Q: What does PET-OMat-S (machine-learned potential) give for intermetallic Co₄PtNi in P6/mmm (at p = 3 GPa)?
A: The V/N is 12 Å^3/atom.

Task: estimate the HSE12 result for magnesium cadmium oxide (Mg₃Cd₂O₅) in I4/mmm.
Answer: calculated energy band gap 2.7 eV

Q: What does HSE give for HfAgInSn in Pmmm?
A: The average DOS within approximately ±0.2 eV of the Fermi level is 0.353 states/eV per atom and the average Fermi velocity is 7.200 10⁵ m/s.

Task: estimate the TM result for intermetallic TaNbWMo in F4̄3m.
Answer: E_f -0.1 eV per atom

Q: What does N12 give for intermetallic Sc₃Ni₂Zn in P4/mmm?
A: The V/N is 16 Å^3/atom.

Q: What does GW (G0W0@r2SCAN) give for YAgTe2 in P-421m?
A: The calculated energy band gap is 1.6 eV.

Task: estimate the PET-OMat-S (machine-learned potential) result for AgIr7 in P4/mmm (-1% biaxial strain in the (110) plane).
Answer: V/N 15 Å^3/atom

Task: estimate the r²SCAN result for scandium oxide (Sc₆O) in P3̄1m (at p = 0.5 GPa) (remark: without LO-TO splitting).
Answer: highest Γ-point phonon frequency 363 1/cm

Task: estimate the r²SCAN result for Li2ZrSe3 in C2/m.
Answer: calculated energy band gap 1.3 eV

Task: estimate the HSE result for manganese palladium oxide (MnPdO₄) in P1̄.
Answer: net magnetic moment μ 0.0 Bohr magnetons per atom

Task: estimate the r²SCAN result for Sn₂GeSiO₈ in Cmm2.
Answer: calculated Eg (direct) 2.337 eV

Experimentally, MgO (Fm-3m) has a band gap of 7.8 eV (rock-salt, approximate).
Q: What does GW (G0W0@HSE06) give for periclase (magnesium monoxide)?
A: The calculated energy band gap is 8.2 eV.

Q: What does PET-OMat-S (machine-learned potential) give for YSbV₂O₈ in I4̄m2 (remark: without LO-TO splitting)?
A: The highest Γ-point phonon frequency is 849 1/cm.

Task: estimate the HSE result for intermetallic TaCo₂Ni in P4/mmm.
Answer: V/N 12 Å^3/atom

Task: estimate the SevenNet-0 (machine-learned potential) result for V3Pb in Cmcm (remark: doubtful).
Answer: E_f 0.3 eV per atom

Task: estimate the MS-B86bl result for intermetallic BaMgZnGa₂ in I4̄m2 (+2% [110] uniaxial strain).
Answer: calculated energy band gap 0.0 eV